Calculated properties

At the detailed balance with unit sticking on rev-vdW-DF2 level, CH4 adsorbed on Rh(111) (remark: this method missed its lab check on binding energies) shows a base-10 logarithm of the desorption rate constant in s⁻¹ at 200 °C of 11.2, a base-10 logarithm of the desorption rate constant in s⁻¹ at 300 °C of 11.3 and a base-10 logarithm of the desorption rate constant in s⁻¹ at 400 °C of 11.3.
According to PBE0-D3(BJ)//ωB97X-D3(BJ), the gas-phase ion-pair formation e⁻ + InBr3(OMe2) → InBr3⁻ + Me2O⁺ + e⁻ (remark: not checked against measurements) has a 0 K thermochemical threshold energy of 8.03 eV.
At the r2SCAN meta-GGA level, an O atom (neighbours Zn at 1.97 Å (which has 4 O), Zn at 2.05 Å (4 O), In at 2.09 Å (5 O), Zn at 2.13 Å (4 O); 3.0 Å from the defect) at an O vacancy holding two H (charge 0; as two H on metals; the missing O was bonded to 1 In, 1 Ga and 1 Zn; nearest metals Ga at 1.7 Å, Zn at 1.8 Å, In at 2.7 Å, Zn at 2.8 Å and In at 3.5 Å) in low-density non-crystalline InGaZnO4 (mass density 5.24 g/cm³) (remark: not checked against measurements; a learned potential made the glass; with the core hole its sign may differ) shows an initial-state O 1s binding energy relative to the average for oxygen in the defect-free film of -0.01 eV and a defect-induced initial-state shift in the O 1s binding energy of the same atom of -0.27 eV.
According to r2SCAN meta-GGA, ruthenium metal (P6_3/mmc) (in tension along [2-1-10], other stresses relaxed) has a tensile stress (true) at 1% extension of 4.87 GPa, a tensile stress (true) at 2.5% extension of 11.4 GPa, a tensile stress (true) at 5% extension of 20.4 GPa, a tensile stress (true) at 7.5% extension of 26.5 GPa, a tensile stress (true) at 10% extension of 30.1 GPa and a tensile stress (true) at 12.5% extension of 30.9 GPa.
At the rev-vdW-DF2//r2SCAN+rVV10 level, the reaction [C2H3O2]* + Mo(C6H6)2 → [C2H3O2]Mo(C6H6)* + C6H6 at a full inhibitor layer of acetic acid (bound by AcOH → C2H3O2* + ½ H2; 5.6 per nm²) on pristine (100) surface of TiN (1.78 nm² cell) (remark: not checked against measurements; from a constrained structure, not a true saddle) shows a reaction barrier from the adsorbed state of 3.85 eV.
At the r2SCAN meta-GGA level, Ge on Ti's site in Pb2ZrTiO6 (R3m) shows a Bader charge of the Ge atom in charge state 0 of 2.54 e.
According to r2SCAN+rVV10, a slab of Pca2_1 HfO2(111) in contact on both sides with the Si face of short-circuited NiSi2(111) electrodes (6 cation planes thick, fluorite-type NiSi2 strained to fit the film, abrupt single-domain model, polarization counted from cubic fluorite) (remark: not checked against measurements; the electrode is strained by up to 6.5%) has an out-of-plane internal field E_int in the film (positive if parallel to the polarization) of 3.3 MV/cm.
According to RPBE, the H interstitial in nickel (Fm-3m) (ferromagnetic, another low site, H next to 4 Ni, 1.54 Å from the nearest ideal Ni site) (remark: rough, from a coarse k-mesh) has a relaxation volume of 3.2 Å3.